## amorphous HfO2 with 6.7 OH per nm², C atom (in a molecule with no bond to the surface; bonded to 2 H and 2 C; one of 2 alike) of intact adsorbed Ru(EtCp)2, coverage 0.84 per nm²
HSE06 ΔSCF on r2SCAN+rVV10 geometries results
remark: not checked against measurements; one small patch, and a learned potential made the glass
core-level C 1s binding-energy shift (relative to C bonded to 2 H and 2 C in gaseous Ru(EtCp)2): -0.74 eV

## AlN in the flat-layer P6_3/mmc-type hexagonal structure (planarity imposed), with Sr on 12.5% and Ti on 12.5% of cation sites, stress-free, one quasi-random Al36Sr6Ti6N48 cell
HSE06 on r2SCAN+rVV10 geometries results
remark: this method missed its lab check
calculated band gap (counting any defect levels): 2.5 eV

## amorphous oxide with a metal composition of In:Ga:Zn = 2:3:1, O atom (bonded to 2 In and 1 Ga; 2.24 Å from the defect) at an O vacancy (charge +2; the missing O was bonded to 1 In and 2 Ga; nearest metals Ga at 1.9 Å, In at 2.0 Å, Ga at 2.2 Å, In at 2.9 Å and Ga at 3.6 Å)
HSE06 on r2SCAN geometries results
remark: such values missed their lab check; a learned potential made the glass; includes a lasting rearrangement of the glass
quadrupole coupling C_Q of ¹⁷O: 6.78 MHz

## gas-phase formation of Ga(OH)3 and C2H6 from Ga(C2H5)(OH)2 and H2O by protonolysis
r2SCAN-D4//ωB97X-D3(BJ) results
reaction enthalpy at 298 K: -65.3 kJ/mol

## single Zr adatom on monolayer MoTe2
transition-state theory on PBEsol with r2SCAN+rVV10's prefactor results
remark: the same calculation in r2SCAN+rVV10 missed its lab check on barriers; a closer site of lower spin may have been missed
rate per path of hopping in the easiest direction (25 °C): 6200 s⁻¹
rate per path of hopping in the easiest direction (100 °C): 390000 s⁻¹
rate per path of hopping in the easiest direction (250 °C): 4.5e+07 s⁻¹
rate per path of hopping in the easiest direction (400 °C): 6.3e+08 s⁻¹

## La2O3(0001) (hexagonal, hydroxylated, 10.0 OH/nm²), band of the O-H stretch of OH bonded to three La (one mode per cell) at the reacting site after the step O-H* + O-HfCl3* → (O)2HfCl2* + HCl (earlier: HfCl4 binds at O-H and loses Cl as HCl), 1.2 nm² cell
r2SCAN+rVV10 results
remark: such values missed their lab check in r2SCAN+rVV10; one of several forms of this termination; the product may have lower forms
harmonic wavenumber: 3805 cm-1
anharmonic wavenumber (Morse estimate): 3619 cm-1
harmonic wavenumber with D in place of H: 2770 cm-1

## amorphous oxide with a metal composition of In:Ga:Zn = 5:1:3, In atom (bonded to 5 O; 3.83 Å from the defect) at an O vacancy holding one H (charge +1; as H on metal; the missing O was bonded to 2 In and 2 Zn; nearest metals In at 1.9 Å, Zn at 2.0 Å, Zn at 2.4 Å, In at 2.6 Å and Ga at 3.5 Å)
r2SCAN meta-GGA results
remark: such values missed their lab check, which had only other elements; a learned potential made the glass
quadrupole coupling C_Q of ¹¹⁵In: 275 MHz
field-gradient asymmetry η: 0.62

## GaP (gallium phosphide) (No. 216), P-site Si at the 90° Ga-core Shockley partial, Burgers vector 1/6⟨112⟩, line along ⟨110⟩, glide plane (111), core structure: glide set, with the double-period reconstruction, one defect per 15.4 Å of line
r2SCAN meta-GGA results
remark: this method missed its lab check in Si
binding energy to the dislocation (positive if they attract, charge 0): 0.77 eV